Si2SnGe (P-4m2), aluminum substituting for silicon (Al_Si), 25% Al-doped / PBE / lattice constant c 6.108 Å / mean distance from the doped site to its 4 nearest neighbours 2.618 Å / change in volume per atom 1.986 %
MgZnO2 (P-4m2), gold substituting for magnesium (Au_Mg), 25% Au-doped / PBE (remark: doubtful: the moment doesn't fit the electron count, so bands are partly filled on this k-mesh) / net spin moment of the cell 0.888 μB / largest spin moment on one atom 0.304 μB